First-principles data

| crystal | case | theory | zero-point correction to ΔEr, infinitely separated reactants to product [eV] |
|---|---|---|---|
| Si(100)(2×1)-H, one H atop each dimer atom | etch step F2(g) → F (on a further Si) + F (on its neighbour Si), with the surface's Si-Si parted (the first reaction of F2 near the Si-Si dimer bond of (*Si)2(*SiH)SiH; doped with As; As in place of a subsurface Si, two bonds from the site), A = 1.18 nm² per surface cell | r2SCAN+rVV10 | 0.05 |